Simulation summary

formula & space group & experiment & method & ΔH$_{f}$ [eV per atom] \\
\hline
GdBi$_{11}$O$_{12}$(CO$_{3}$)(SO$_{3}$)$_{5}$ & P1, #1 & - & DFT (r2SCAN) & -1.49 \\
thallium(III) oxychloride (TlOCl) & Pmmn, #59 & - & optB86b-vdW & -0.80 \\
AlSi$_{2}$B$_{4}$O$_{5}$N$_{4}$(OH) & P$\bar{1}$, #2 & - & DFT (r2SCAN) & -2.17 \\
LiCuNiMn$_{3}$O$_{8}$ & P2$_{1}$3, #198 & - & r2SCAN+U & -1.75 \\
RuIr2Ga4Sn & Pnn2 & - & DFT (r2SCAN) & -0.42 \\
As$_{2}$SeS$_{2}$ & P2$_{1}$/c, #14 & - & r2SCAN+rVV10 & -0.15 \\
SrCu$_{15}$ZnGa$_{15}$Te$_{32}$ & P1, #1 & - & HSEsol & -0.43 \\
TlBi$_{4}$V$_{5}$W$_{4}$O$_{32}$ & P1, #1 & - & r2SCAN+rVV10 & -2.15 \\
LiSmSi & P$\bar{6}$2m, #189 & - & vdW-DF-cx & -0.58 \\
La$_{2}$Cu$_{3}$O$_{6}$ & Cmmm, #65 & - & DFT-PBEsol & -1.84 \\
AgBi$_{23}$Al$_{8}$O$_{48}$ & Pm, #6 & - & r2SCANh & -1.64 \\
Ac4Bi2O & I4/mmm & - & DFT (r2SCAN) & -1.43 \\
Ti$_{4}$NbC$_{4}$ & I4/m, #87 & - & DFT (r2SCAN) & -0.88 \\
ZnMoTeO6 & P21212 & - & r2SCAN+D4 & -1.71 \\
ZnP2 & I41/amd & ZnP2 (phase not stated): formation enthalpy = -24.3 kcal/mol (298 K) & hybrid DFT (HSE06) & -0.12 \\
Tl$_{3}$TeO$_{3}$F$_{3}$ & Cm, #8 & - & DFT (r2SCAN) & -1.52 \\
tungsten tetraboride (WB$_{4}$) & R$\bar{3}$m, #166 & - & r2SCAN+rVV10 & -0.19 \\
CoNi$_{5}$RuPt$_{5}$ & Pmmm, #47 & - & DFT (r2SCAN) & -0.08 \\
TbScFe$_{2}$Si$_{4}$ & P2$_{1}$/m, #11 & - & DFT (r2SCAN) & -0.59 \\
Sr7LaMn8Se8O48 & P1 & - & r2SCAN+U & -1.85 \\
LiSi$_{2}$N$_{3}$ & Pbcn, #60 & - & DFT (r2SCAN) & -1.31 \\
Yb3InO & Pm-3m & - & revTPSS & -1.49 \\
HoSe$_{2}$ & P4/nmm, #129 & - & DFT (r2SCAN) & -1.78 \\
TiNi5Pt5ZnAl8 & I-4 & - & DFT (r2SCAN) & -0.80 \\